Computed values

α-Mg2V2O7 [P21/c], (001) surface, ending in O (out of MgVO) over half a plane of O, MgV (out of MgVO) and O | DFT (r2SCAN) | energy of occupied surface states above the valence band maximum: 0.79 eV | half the trace of the surface stress tensor (tensile positive): 0.6 N/m
GaIrS (gallium iridium sulfide) [Pmn2<sub>1</sub>], (1 1 0) slab, top layer GaS, then Ir | DFT (r2SCAN) | energy of occupied surface states above the valence band maximum: 0.21 eV | unoccupied surface-state position below the conduction band edge: 0.50 eV | half the trace of the surface stress tensor (tensile positive): 1.3 N/m
V2O3 [Iba2], (111) surface, ending in 3 O over 2 O | r2SCAN+U | energy of occupied surface states above the valence band maximum: 0.25 eV | half the trace of the surface stress tensor (tensile positive): 2.3 N/m
Na<sub>4</sub>Fe<sub>2</sub>O<sub>5</sub> (sodium iron oxide) [P2<sub>1</sub>/c], (1 0 -2) slab, top layer O, then Na | r2SCAN+U | energy of occupied surface states above the valence band maximum: 0.33 eV | unoccupied surface-state position below the conduction band edge: 0.52 eV | half the trace of the surface stress tensor (tensile positive): -0.2 N/m